Calculated properties

1. Si(100)-(2×1) with every dimer capped by one OH and one H, the OH groups aligned on one side of the row, surface Si atom (bonded to H and 3 Si; 2.9 Å below the adsorbate-free surface's top heavy atom) beside reacted H2O2 (split into 2 × OH (on Si)), adsorbed at a surface density of 0.85 × 10¹⁴ per cm²: r²SCAN ΔSCF on r²SCAN+rVV10 geometries (remark: other products may be lower) Si 2p3/2 binding energy (referenced to the vacuum level of the adsorbate-free surface, calibrated to one measured line) 103.45 eV, Si 2p3/2 binding energy shift relative to the substrate peak -0.12 eV, Si 2p3/2 BE shift from the substrate line (initial-state part only) -0.40 eV, final-state term of ΔEB(Si 2p3/2) relative to the substrate peak 0.28 eV